At the r2SCAN level, an amorphous mixed oxide of indium, gallium and zinc in the atomic proportions 5:1:3 (without defects) (remark: such values missed their lab check; a learned potential made the glass) shows a mean size of the quadrupole coupling C_Q of ⁶⁷Zn (highest of 4 quenched samples) of 21.9 MHz, a scatter (1σ) of the mean size of the quadrupole coupling C_Q of ⁶⁷Zn (over 4 quenched samples) of 1.0 MHz, a mean size of the quadrupole coupling C_Q of ⁷¹Ga (mean over 4 quenched samples) of 15.1 MHz, a mean size of the quadrupole coupling C_Q of ⁷¹Ga (lowest of 4 quenched samples) of 14.3 MHz, a mean size of the quadrupole coupling C_Q of ⁷¹Ga (highest of 4 quenched samples) of 16.7 MHz and a scatter (1σ) of the mean size of the quadrupole coupling C_Q of ⁷¹Ga (over 4 quenched samples) of 1.1 MHz. According to r2SCAN, H(As) in GaAs (gallium monoarsenide) (defect charge +2, H relaxes away from the ideal site) has a shortest H–Ga distance among the neighbors of H and of its initial site of 1.62 Å and a H–Ga distance for the 2nd to 4th nearest Ga atoms among the neighbors of H and of its initial site of 3.23 Å. At the LDA on r2SCAN+rVV10 geometries level, a t-HfO2 (101) slab in vacuum (P42/nmc, 6 cation layers) (3.6 × 3.6 × 5.2 Å cell setting, adsorbate-free, 1 Hf-site Mg dopant(s) and 1 vacant O site(s) per 45 Å² cell, dopants at mid-thickness) (remark: not checked against measurements; includes the doped film's leaving its phase) shows a solution energy (taking up rock-salt MgO and giving off monoclinic HfO2) of 0.336 eV per Mg and an absolute value of the change in the vacuum potential jump on dopant incorporation of 0.13 eV. According to HSE06, the In(Si)-Au(Si) associate in Si (elemental silicon) (μ_tot(q = -1) = 1 μB, μ_tot(q = -2) = 0 μB) has a configuration-coordinate difference ΔQ between the q = -1 and q = -2 equilibrium geometries of 2.43 amu^½ Å and a max. atomic displacement, -1/-2 of 0.12 Å.